Simulation summary

CdHg2Te3 (Cm) was studied in Stillinger-Weber (force field), where its lowest ω$_{opt}$(Γ) (< 0 if imaginary) equals 42.21 cm-1. Within r2SCAN meta-GGA, TaRu$_2$Al (P4/mmm) is found to have a lowest ω$_{opt}$(Γ) (< 0 if imaginary) of 142.2 cm-1. Within DFT (PBE), SnGeO4 (Cmmm) (+3% biaxial strain in the (010) plane) is found to have a lowest ω$_{opt}$(Γ) (< 0 if imaginary) of 145.4 cm-1. Within SevenNet-0 (machine-learned potential), Mg$_5$Cu$_2$O$_7$ (I4/mmm) is found to have a lowest ω$_{opt}$(Γ) (< 0 if imaginary) of 84.36 cm-1. SnGe$_2$S$_3$ (P$\bar{3}$m1) was studied in SevenNet-l3i5 (machine-learned potential), where its lowest ω$_{opt}$(Γ) (< 0 if imaginary) equals -109.5 cm-1. lanthanum disilicide (P6/mmm) (in the LaGa$_2$ lattice) was studied in DFT (PBEsol) (remark: doubtful), where its lowest ω$_{opt}$(Γ) (< 0 if imaginary) equals 92.51 cm-1. Within DFT (PBE), Ga5AlP6 (P3m1) (+1% biaxial strain in the (0001) plane) is found to have a lowest ω$_{opt}$(Γ) (< 0 if imaginary) of 49.17 cm-1. A sheet of WS2 (+2% uniaxial strain in its plane, at right angles to a shortest lattice vector) was studied in PW91, where its lowest ω$_{opt}$(Γ) (< 0 if imaginary) equals 280.8 cm-1. Within SevenNet-l3i5 (machine-learned potential), RbNbO3 (Amm2) (on the lattice of KNbO3) is found to have a lowest ω$_{opt}$(Γ) (< 0 if imaginary) of 74.90 cm-1. ordered NaTa$_{0.5}$Nb$_{0.5}$N$_2$ (C2/m) was studied in PET-OMat-S (machine-learned potential), where its lowest ω$_{opt}$(Γ) (< 0 if imaginary) equals -192.8 cm-1. D019 Ti$_3$In was studied in SevenNet-l3i5 (machine-learned potential), where its lowest ω$_{opt}$(Γ) (< 0 if imaginary) equals 72.87 cm-1. ordered Al$_{0.5}$In$_{0.5}$N (P3m1) was studied in DFT (PBE), where its lowest ω$_{opt}$(Γ) (< 0 if imaginary) equals 144.4 cm-1. InAl$_2$As$_2$Sb (Imm2) (in the GaAl$_2$As$_2$Sb lattice) was studied in MACE-MPA-0+D3(BJ) (machine-learned potential), where its lowest ω$_{opt}$(Γ) (< 0 if imaginary) equals 56.30 cm-1. AgAlOSe (R3m) was studied in SevenNet-0 (machine-learned potential), where its lowest ω$_{opt}$(Γ) (< 0 if imaginary) equals 35.52 cm-1. ordered MgZr$_{0.5}$Ti$_{0.5}$O$_3$ (I4/m) was studied in DFT (PBEsol), where its lowest ω$_{opt}$(Γ) (< 0 if imaginary) equals -266.3 cm-1, its mean high-frequency relative permittivity equals 5.465, its n$_∞$ (orientational average) equals 2.338 and its birefringence Δn (n$_e$ − n$_o$) equals 0.002. A sheet of zirconium disulphide (+4.8% in-plane uniaxial strain perpendicular to the shortest lattice vector) was studied in DFT (PBEsol), where its lowest ω$_{opt}$(Γ) (< 0 if imaginary) equals 139.5 cm-1. Within PET-OMAD-S (machine-learned potential), CdPbS$_2$ (R3m) (in the CdHgS$_2$ lattice) is found to have a lowest ω$_{opt}$(Γ) (< 0 if imaginary) of -39.21 cm-1. zinc-blende indium monoantimonide (F$\bar{4}$3m) ([001] axis strained by +2%, remaining dimensions unchanged) was studied in PET-OMat-S (machine-learned potential), where its lowest ω$_{opt}$(Γ) (< 0 if imaginary) equals 156.1 cm-1. ordered Ga$_{0.5}$Al$_{0.5}$Sb (R3m) ((0001) in-plane biaxial strain of +1.5%, no out-of-plane cell relaxation) was studied in PET-MAD-S 1.6 (machine-learned potential), where its lowest ω$_{opt}$(Γ) (< 0 if imaginary) equals 46.81 cm-1. trigonal Se (P3121) (+3% biaxial strain in the (0001) plane, other dimensions held) was studied in rVV10, where its lowest ω$_{opt}$(Γ) (< 0 if imaginary) equals 102.0 cm-1. lutetium orthotantalate (R$\bar{3}$m) was studied in r2SCAN meta-GGA, where its lowest ω$_{opt}$(Γ) (< 0 if imaginary) equals -55.03 cm-1. Within r2SCAN meta-GGA, RhAl$_3$ (P4/mmm) is found to have a lowest ω$_{opt}$(Γ) (< 0 if imaginary) of 121.1 cm-1. LiAl$_5$S$_8$ (F$\bar{4}$3m) was studied in DFT (PBE), where its lowest ω$_{opt}$(Γ) (< 0 if imaginary) equals 116.4 cm-1, its mean high-frequency relative permittivity equals 5.925, its n$_∞$ (orientational average) equals 2.434 and its birefringence Δn (n$_e$ − n$_o$) equals 0.000. Within DFT (PBE), Al2NP (P3m1) is found to have a lowest ω$_{opt}$(Γ) (< 0 if imaginary) of 146.6 cm-1. Within optB88-vdW, ordered InSe$_{0.5}$S$_{0.5}$ (R3m) is found to have a lowest ω$_{opt}$(Γ) (< 0 if imaginary) of 40.51 cm-1. ordered Ge$_{0.25}$Si$_{0.75}$ (Fmm2) (-0.5% [001] uniaxial strain) was studied in SevenNet-l3i5 (machine-learned potential), where its lowest ω$_{opt}$(Γ) (< 0 if imaginary) equals 152.3 cm-1. ordered Ge$_{0.125}$Si$_{0.875}$C (Pm) (in the SnSi$_7$C$_8$ lattice) was studied in DFT (PBEsol), where its lowest ω$_{opt}$(Γ) (< 0 if imaginary) equals 158.5 cm-1, its mean high-frequency relative permittivity equals 7.445 and its n$_∞$ (orientational average) equals 2.729. Within PET-OMat-S (machine-learned potential), ordered Al$_{0.25}$Ga$_{0.75}$N (P3m1) is found to have a lowest ω$_{opt}$(Γ) (< 0 if imaginary) of 109.6 cm-1. Within MACE-MPA-0 (machine-learned potential), LaCu$_2$ (P6/mmm) is found to have a lowest ω$_{opt}$(Γ) (< 0 if imaginary) of 106.6 cm-1. Hf4Nb3 (Imm2) was studied in PET-OMat-S (machine-learned potential), where its lowest ω$_{opt}$(Γ) (< 0 if imaginary) equals -72.40 cm-1. Nb$_2$ZrGeO$_8$ (Pmm2) was studied in PET-OMat-S (machine-learned potential), where its lowest ω$_{opt}$(Γ) (< 0 if imaginary) equals -120.6 cm-1. Within PET-MAD-S 1.6 (machine-learned potential), Cs$_2$FI (R$\bar{3}$m) is found to have a lowest ω$_{opt}$(Γ) (< 0 if imaginary) of 47.50 cm-1.